Calculated properties

- Hf-Zr-Co-In compound Hf₂Zr₂Co₂In₅ in P2/m, monoclinic: r²SCAN ΔHf -0.36 eV/atom
- magnesium hafnium technetium oxide (Mg₁₆Hf₇TcO₃₂) in C2/m, monoclinic: r²SCAN ΔHf -3.12 eV/atom
- CuAu-ordered InGaSb2 in P-4m2: r²SCAN ΔHf -0.22 eV/atom
- yttrium aluminum telluride (Y₂AlTe) in Cmcm, orthorhombic: r2SCAN+rVV10 ΔHf -1.07 eV/atom